According to HSE06, AgHg2GaSe2S2 (space group P1, no. 1) (on the lattice of AgHg2InSe2S2) has a calculated smallest direct gap of 0.762 eV.